Calculated properties

cubic OsRhAl2 (space group Fm-3m); optB86b-vdW; incompressibility: 225 GPa
hexagonal NbWAl (space group P-6m2); rev-vdW-DF2; atomic volume: 16.7 Å3/atom
hexagonal Ti12Cd2TlSn (space group P-6m2), on the lattice of Ti12In2TlSn; r2SCAN meta-GGA; electronic density of states near the Fermi level (within about 0.4 eV): 1.147 states/eV per atom
tetragonal Pb8SnSiGe2 (space group I4/mmm); DFT (PBEsol); electronic density of states near the Fermi level (within about 0.4 eV): 0.408 states/eV per atom
rhombohedral GeSi7 (space group R3m); r2SCAN meta-GGA; atomic volume: 20.4 Å3/atom
trigonal Tl4V2O7 (space group P-3m1), +2% uniaxial strain along [1-100]; PW91 (remark: doubtful); me*: 1.27 m₀
orthorhombic FeCuBC (space group Amm2); DFT (PBEsol) (remark: not the ground state); theoretical band gap: 0.00 eV
hexagonal La2O3 (space group P-3m1), +2.25% shear strain between [1-100] and [11-20]; GW (G0W0@PBE); theoretical band gap: 5.36 eV; vs measured: unstrained La2O3 (P-3m1): band gap = 6.0 eV (approximate)
Cd6As3Sb (space group R-3m); DFT (PBE) (remark: doubtful: it includes the strain energy of another functional's geometry); heat of formation: 0.10 eV per atom
rhombohedral Sc4InN5 (space group R-3m); DFT-LDA; heat of formation: -1.84 eV per atom
orthorhombic SnSi3C2Ge2 (space group Cmm2); DFT (PBE); theoretical band gap: 0.00 eV
NaLiY2S4 (space group P-1), P-1 order; r2SCAN meta-GGA; heat of formation: -2.13 eV per atom